Simulation summary

## VSi3C4 (Cm)
r²SCAN results
V-site bond length averaged over the 4 nearest neighbours: 1.970 Å